Simulation summary

With r²SCAN, we obtain for an extra F atom in amorphous Ti35Al15N50 (in one cell, at the highest saddle of the easiest endless path, with nearby atoms Al 1.82, Ti 2.06, Ti 2.26, Ti 2.30, Ti 2.49, Ti 2.60 Å away, without zero-point energy) (remark: not checked against measurements; a most stable site has a host atom moved to another place, and a lower one may have been missed; for H in metallic glasses such barriers are mostly above the measured ones; a learned potential made the glass) a diffusion activation energy of 3.67 eV. Calculations on an extra C atom in amorphous Ta4N (mean over cells, without zero-point energy) with PBEsol on rescaled r2SCAN geometries (remark: not checked against measurements; a cell of the glass isn't fully settled; the settled glass's own saddles weren't calculated, which makes the barrier unsure; a most stable site has a host atom moved to another place, and a lower one may have been missed; the glass itself settled at a site, which makes this unsure; for H in metallic glasses such barriers are mostly above the measured ones; a learned potential made the glass) yield a diffusion activation energy of 2.51 eV. With RPBE on rescaled r2SCAN geometries, we obtain for an excess chlorine atom in a-Ta50C25N25 (zero-point energy omitted, average of the model structures) (remark: not checked against measurements; a site's energy may be too low, if the glass itself settled; a most stable site has a host atom moved to another place, and a lower one may have been missed; the glass itself settled at a site, which makes this unsure; for H in metallic glasses such barriers are mostly above the measured ones; a learned potential made the glass) a diffusion activation energy of 4.28 eV. With PBEsol on rescaled r2SCAN geometries, we obtain for an excess fluorine atom in a-Ru70Ta30 (zero-point energy omitted, average of the model structures) (remark: not checked against measurements; the glass itself settled at a site, which makes this unsure; a most stable site has a host atom moved to another place, and a lower one may have been missed; an unconverged hop may be higher; for H in metallic glasses such barriers are mostly above the measured ones; a learned potential made the glass) a diffusion activation energy of 1.99 eV. With RPBE on rescaled r2SCAN geometries, we obtain for an extra Ar atom in amorphous TiN (mean over cells, without zero-point energy) (remark: not checked against measurements; the glass itself settled at a site, which makes this unsure; a most stable site has a host atom moved to another place, and a lower one may have been missed; leaves out a cell with no converged saddle; for H in metallic glasses such barriers are mostly above the measured ones; a learned potential made the glass) a diffusion activation energy of 4.91 eV. Calculations on an excess oxygen atom in a-Ta50Si20N30 (zero-point energy omitted, average of the model structures) with PBEsol on rescaled r2SCAN geometries (remark: not checked against measurements; a most stable site has a host atom moved to another place, and a lower one may have been missed; the glass itself settled at a site, which makes this unsure; a site's energy may be too low, if the glass itself settled; for H in metallic glasses such barriers are mostly above the measured ones; a learned potential made the glass) yield a diffusion activation energy of 2.63 eV. Calculations on an extra F atom in amorphous Ta50Si20N30 (in one cell, at the highest saddle of the easiest endless path, with nearby atoms Ta 2.11, Ta 2.17, N 2.31, N 2.37, Ta 2.40, Ta 2.48, Ta 2.65 Å away, without zero-point energy) with r²SCAN (remark: not checked against measurements; the glass itself settled at a site, which makes this unsure; a most stable site has a host atom moved to another place, and a lower one may have been missed; for H in metallic glasses such barriers are mostly above the measured ones; a learned potential made the glass) yield a diffusion activation energy of 2.03 eV. Calculations on an excess oxygen atom in a-Ta50N32O18 (ZPE-uncorrected, 1.94, 2.01 and 2.10 Å from nearby tantalum atoms, at the highest TS of one cell's lowest-barrier percolating path) with PBEsol on rescaled r2SCAN geometries (remark: not checked against measurements; a most stable site has a host atom moved to another place, and a lower one may have been missed; exchange with the host's own atoms wasn't searched, and may be easier; for H in metallic glasses such barriers are mostly above the measured ones; a learned potential made the glass) yield a diffusion activation energy of 2.88 eV. Calculations on an excess carbon atom in a-Ta50Si20N30 (in one cell, at the highest saddle of the easiest endless path, with nearby atoms Si 1.89, Si 1.90, Ta 2.12, Ta 2.17, Ta 2.34 Å away, without zero-point energy) with PBEsol on rescaled r2SCAN geometries (remark: not checked against measurements; a most stable site has a host atom moved to another place, and a lower one may have been missed; for H in metallic glasses such barriers are mostly above the measured ones; a learned potential made the glass) yield a diffusion activation energy of 2.60 eV. With r²SCAN, we obtain for an extra O atom in amorphous Ti35Si22N43 (in one cell, at the highest saddle of the easiest endless path, with nearby atoms Si 1.84, Si 1.85, Ti 2.09 Å away, without zero-point energy) (remark: not checked against measurements; a most stable site has a host atom moved to another place, and a lower one may have been missed; for H in metallic glasses such barriers are mostly above the measured ones; a learned potential made the glass) a diffusion activation energy of 2.70 eV. With r²SCAN, we obtain for an extra Cl atom in amorphous Ru72B28 (in one cell, at the highest saddle of the easiest endless path, with nearby atoms B 1.82, Ru 2.24, Ru 2.25, Ru 2.30, Ru 2.51, Ru 2.76, Ru 2.79, Ru 2.87 Å away, without zero-point energy) (remark: not checked against measurements; a most stable site has a host atom moved to another place, and a lower one may have been missed; for H in metallic glasses such barriers are mostly above the measured ones; a learned potential made the glass) a diffusion activation energy of 2.45 eV. Calculations on an excess boron atom in a-Ti60Ni40 (in one cell, at the highest saddle of the easiest endless path, with nearby atoms Ni 1.90, Ni 1.92, Ti 2.19, Ti 2.31, Ti 2.40, Ti 2.41 Å away, without zero-point energy) with PBEsol on rescaled r2SCAN geometries (remark: not checked against measurements; a site's energy may be too low, if the glass itself settled; a most stable site has a host atom moved to another place, and a lower one may have been missed; a learned potential made the glass) yield a diffusion activation energy of 1.65 eV. With PBEsol on rescaled r2SCAN geometries, we obtain for an extra Ar atom in amorphous TiSi (in one cell, at the highest saddle of the easiest endless path, with nearby atoms Ti 2.31, Ti 2.33, Ti 2.38, Ti 2.52, Ti 2.92 Å away, without zero-point energy) (remark: not checked against measurements; a most stable site has a host atom moved to another place, and a lower one may have been missed; for H in metallic glasses such barriers are mostly above the measured ones; a learned potential made the glass) a diffusion activation energy of 3.00 eV.